First-principles data

At the LAK level, CuZr2As4 (space group P-4m2, No. 115) shows a D(E) averaged from about 0.2 eV below to about 0.2 eV above E_F of 0.204 states/eV per atom.
According to LDA, Pd4CoFeTa2 (space group Cmmm, No. 65) has a D(E) averaged from about 0.2 eV below to about 0.2 eV above E_F of 0.860 states/eV per atom, a near-E_F spin polarization of -56.72 % and a maximum local spin moment of 2.052 μ_B.